Compound  Space group  System  Theory  Result
LaCuP2  P4/nmm  -  DFT-r2SCAN  volume 19.0 Å³ per atom
La2Au3Zn4Ge  P-4m2  -  DFT-r2SCAN  number of 5d electrons per lanthanum atom in filled states 2.4; occupied La 5d band center relative to the Fermi level -2.44 eV; number of 4f electrons per lanthanum atom in filled states 0.2; occupied La 4f band center relative to the Fermi level -1.85 eV; number of 5d electrons per gold atom in filled states 9.7; occupied Au 5d band center relative to the Fermi level -4.98 eV
Rb2ThUN4  P2/m  -  r2SCAN + SOC  spin splitting of the valence band 0.00 meV; valence-band spin-splitting constant 0.00 eV Å; spin-orbit-induced spin splitting in the conduction band 0.00 meV; spin-splitting parameter α of the conduction band 0.00 eV Å
Ba2AuIn7  P-4m2  -  DFT-r2SCAN  interband part of Im ε(ω) at a photon energy of 0.5 eV 58; interband part of Im ε(ω) at a photon energy of 0.75 eV 26; interband part of Im ε(ω) at a photon energy of 1 eV 20; interband part of Im ε(ω) at a photon energy of 1.25 eV 22; interband part of Im ε(ω) at a photon energy of 1.5 eV 28; interband part of Im ε(ω) at a photon energy of 2 eV 21
Au4In3Sn3  P3m1  119Sn Mössbauer spectrum  DFT-r2SCAN  mean IS (vs. CaSnO3 or SnO2) 2.46 mm/s
Sc3ZnIn3  C2/m  -  DFT-r2SCAN  volume 22.4 Å³ per atom
Y2PdPtIn4  Amm2  -  DFT-r2SCAN  400–700 nm absorption cross section per volume of a sphere in water in the small-particle limit 17 μm²/μm³; 700–1350 nm absorption cross section per volume of a sphere in water in the small-particle limit 5.5 μm²/μm³
Hf5PdSn3  P6_3/mcm  -  DFT-r2SCAN  worst-axis ρ_0λ 35.1 ×10⁻¹⁶ Ω m²
PtIrS4  C2/m  -  r2SCAN+rVV10  unscreened plasma energy of the conduction electrons 3.53 eV; lowest bare plasma energy over all polarisations 2.64 eV; first (lowest) plasmon energy 22.61 eV; solar absorptivity of the opaque material 57 %; luminous transmittance of a 10 nm thick film 35 %; spectral width of the hyperbolic regime 0.00 eV
Ir4Sn3Ge  Pm  -  DFT-r2SCAN  number of 5d electrons per iridium atom in filled states 8.2; occupied Ir 5d band center relative to the Fermi level -2.69 eV; number of 5s electrons per tin atom in filled states 1.4; occupied Sn 5s band center relative to the Fermi level -7.98 eV; number of 5p electrons per tin atom in filled states 2.5; occupied Sn 5p band center relative to the Fermi level -3.85 eV
NiPt  Cmcm  -  DFT-r2SCAN  interband part of Im ε(ω) at a photon energy of 3 eV 14; interband part of Im ε(ω) at a photon energy of 5 eV 4.9
GaPoBr  Pnnm  -  r2SCAN+rVV10  CBM effective mass 0.20 m₀
Ti4MoNi  P4/mmm  -  DFT-r2SCAN  formation enthalpy -0.12 eV/atom
Sc3OsO  Cmcm  -  DFT-r2SCAN  average Bader volume of Sc 11.5 Å3; average Bader volume of Os 33.0 Å3; average Bader volume of O 12.8 Å3
FeTcF6  P-1  -  r2SCAN+U  iron site moment 3.48 μ_B; technetium site moment -1.71 μ_B
YSc2MgRh4  R-3m  -  DFT-r2SCAN  average net Bader charge per Y atom 1.58 e; average net Bader charge per Sc atom 1.57 e; average net Bader charge per Mg atom 1.57 e; average net Bader charge per Rh atom -1.57 e